Computed values

## hexagonal Al₃CuZr₃Ge₂ (No. 189)
LDA results
remark: doubtful: the average over energy may be far from the value at the Fermi level itself, and can even change the other way
mean density of states in a window of roughly ±0.2 eV centred on EF: 0.331 states/eV per atom

## SrBiBS4 (C2/m), +1.2% biaxial strain in the (100) plane
HSE06 results
computed bandgap energy: 2.63 eV

## monoclinic YLaKRbO₄ (No. 10)
HSE06 results
average distance d_avg from K to the 6 nearest atoms: 2.853 Å
average distance d_avg from Rb to the 6 nearest atoms: 2.941 Å

## ZnHfN2 (I-42d), +2.4% biaxial strain in the (001) plane
r2SCAN results
total energy per atom referenced to zero strain: 6.944 meV/atom
⟨σ∥⟩ (tension positive): 3.348 GPa

## tetragonal CuZr₂As₄ (No. 115)
LDA results
average volume per atom: 17.9 Å3/atom

## In4Al2As3Sb3 (P3m1), on the lattice of In4Al2P3Sb3
PBEsol results
remark: without LO-TO splitting
highest optical phonon frequency at Γ: 370 cm⁻¹

## tetragonal AlZn₂Mo (No. 123)
HISS+SOC results
average volume per atom: 14.2 Å3/atom

## B3 beryllium telluride, [001] axis strained uniaxially by +0.75%
TM results
total energy per atom referenced to zero strain: 0.296 meV/atom
applied uniaxial stress (σ > 0 for tension): 0.582 GPa

## trigonal PtTiHfS₆ (No. 156)
rVV10 results
computed minimum direct band gap: 0.289 eV

## cubic SnMgCs₂Cl₆ (No. 225)
LDA results
computed bandgap energy: 2.90 eV

## rhombohedral AlCu₂La (No. 166)
MS0 results
average volume per atom: 19.5 Å3/atom

## trigonal Cs₆OPo₂ (No. 164)
r2SCAN results
remark: without LO-TO splitting
highest optical phonon frequency at Γ: 212 cm⁻¹

## tetragonal Ga₂ScYN₄ (No. 99), at the lattice parameters of YScIn₂N₄
MACE-MPA-0 (machine-learned potential) results
lowest optical phonon frequency at Γ (imaginary shown as negative): -283.9 cm⁻¹

## orthorhombic MgCa₂SrO₄ (No. 65)
MACE-MPA-0 (machine-learned potential) results
remark: doubtful: the cell and its end members may not have kept one structure
enthalpy of mixing ΔH_mix from the Cmmm end members Ca₃MgO₄ and Sr₃MgO₄: 3.380 meV/atom

## tetragonal Cu₄Mo (No. 139)
optB88-vdW results
mean density of states in a window of roughly ±0.2 eV centred on EF: 0.415 states/eV per atom

## Cs2AlF5 (P4/mmm)
PBEsol results
computed minimum direct band gap: 6.221 eV